First-principles data

tetragonal InPd$_2$Zr$_3$ (space group P4/mmm) was studied in r2SCAN, where its length of lattice vector a equals 3.192 Å and its c-axis length equals 11.60 Å. A slab model of the (100) surface of Al$_3$Ti$_2$ (roughly 8 Å in thickness, corresponding to a {110} face of the cubic parent) was studied in PBEsol, where its length of lattice vector a equals 2.779 Å, its cell length b equals 21.07 Å, its avg. NN distance r$_{NN}$ equals 2.697 Å and its separation of the outermost nuclei along the surface normal equals 6.716 Å. trigonal Ag$_2$In$_3$La$_3$Rh (space group P31m) was studied in r2SCAN, where its length of lattice vector a equals 7.625 Å and its c-axis length equals 4.490 Å. Within r2SCAN, monoclinic Al$_3$Ga$_3$N$_7$Sc (space group Cm) is found to have a length of lattice vector a of 10.54 Å, a cell length b of 3.174 Å and a c-axis length of 9.549 Å. triclinic Ge$_3$Si$_4$Sn$_5$ (space group P1) was studied in r2SCAN, where its length of lattice vector a equals 4.210 Å, its cell length b equals 7.322 Å and its c-axis length equals 11.18 Å. Within PBEsol, LaAu3As2 (space group P-1) is found to have a length of lattice vector a of 4.412 Å, a cell length b of 7.789 Å and a c-axis length of 8.332 Å. orthorhombic BaHf$_2$O$_6$Pb (space group Amm2) was studied in HSE06, where its length of lattice vector a equals 8.316 Å, its cell length b equals 5.870 Å and its c-axis length equals 5.932 Å. Within HSE06, a substitutional Co impurity at the Al site in scandium orthoaluminate perovskite (space group Pnma) (1 of 8 replaced) is found to have a length of lattice vector a of 5.214 Å, a cell length b of 7.199 Å, a c-axis length of 4.923 Å, an average of the 6 shortest interatomic distances from the doping site of 1.908 Å and a ΔV/V (per-atom volumes) of -0.092 %. Within r2SCAN, a substitutional Cs impurity at the Rb site (12-fold site) in cubic CrH$_6$Rb$_3$ (space group Fm$\bar{3}$m) (1 of 12 replaced) is found to have a length of lattice vector a of 8.861 Å, an average of the 12 shortest interatomic distances from the doping site of 3.213 Å and a ΔV/V (per-atom volumes) of 1.027 %. Within r2SCAN, Cu2CdSiS2Se2 (space group C2) is found to have a length of lattice vector a of 11.87 Å, a cell length b of 5.591 Å and a c-axis length of 5.600 Å. Within r2SCAN, hexagonal Al$_6$Ge$_2$Rh (space group P$\bar{6}$2m) is found to have a length of lattice vector a of 6.716 Å, a c-axis length of 3.775 Å, a calculated density of 4.618 g/cm³, an avg. NN distance r$_{NN}$ of 2.543 Å and a closest atom–atom distance of 2.533 Å. A substitutional Mn impurity at the Fe site in monoclinic iron(III) arsenate (space group C2) (1 of 4 replaced) was studied in PBEsol, where its length of lattice vector a equals 7.645 Å, its cell length b equals 7.112 Å, its c-axis length equals 5.401 Å, its average of the 4 shortest interatomic distances from the doping site equals 1.857 Å and its ΔV/V (per-atom volumes) equals -5.304 %.